Task: estimate the PBE+D3(BJ) result for a Mg$_{Zn}^{0}$ center in MgZnO$_{2}$ [R$\bar{3}$m] (28-atom cell, μ$_{i}$ = μ$_{i}$(pure element)) (remark: doubtful: it includes the strain energy of another functional's geometry).
Answer: energy of formation -3.01 eV

Q: What does DFT-r2SCAN give for a V$_{Ge}^{0}$ center (site 5 of 6) in SnSi$_{5}$Ge$_{6}$ [P3m1] (48-atom cell, μ$_{i}$ = μ$_{i}$(pure element)) (remark: doubtful)?
A: The energy of formation is 0.97 eV.

Q: What does DFT-PBE give for a N$_{i}^{0}$ center in GeSi$_{5}$N$_{8}$ [Pm] (28-atom cell, μ$_{i}$ = μ$_{i}$(pure element)) (remark: doubtful)?
A: The energy of formation is 5.11 eV.

Task: estimate the SevenNet-0+D3(BJ) (machine-learned potential) result for a V$_{O}^{0}$ center in LiBO$_{2}$ [I$\bar{4}$2d] (32-atom cell, μ$_{i}$ = μ$_{i}$(pure element)).
Answer: energy of formation 6.95 eV

Q: What does DFT-PBEsol give for a V$_{Ge}^{0}$ center (site 2 of 2) in GeSi$_{2}$N$_{4}$ [Pm] (28-atom cell, μ$_{i}$ = μ$_{i}$(pure element))?
A: The energy of formation is 9.36 eV.

Task: estimate the SCAN result for a neutral F interstitial in rock-salt PbSe [Fm-3m] (32-atom cell, Se-rich) (remark: doubtful: it includes the strain energy of another functional's geometry).
Answer: energy of formation -2.08 eV

Task: estimate the PBEsol+D3(BJ) result for a V$_{Te}^{0}$ center (site 3 of 6) in Bi$_{5}$SbTe$_{6}$ [P3m1] (36-atom cell, μ$_{i}$ = μ$_{i}$(pure element)) (remark: doubtful: it includes the strain energy of another functional's geometry).
Answer: energy of formation 2.27 eV

Task: estimate the PET-OMat-S (machine-learned potential) result for a Zr$_{i}^{0}$ center in ZrCl$_{3}$ [P6$_{3}$/mcm] (24-atom supercell, Zr-rich conditions) (remark: doubtful: it includes the strain energy of another functional's geometry).
Answer: energy of formation 1.47 eV